Calculated properties

r2SCAN+rVV10 gives a surface Al atom (bonded to 6 Ru, and to 2 O of the adsorbate; 0.2 Å above the adsorbate-free surface's top heavy atom) beside reacted O2 (split into 2 × O (on Al and Ru)) on bare RuAl(110) (coverage 1.00 per nm²) (remark: other products may be lower) a shortest Al-Ru bond distance of 2.60 Å, a longest Al–Ru bond length of 2.69 Å and a r(Al_surf–O_ads) of 1.80 Å.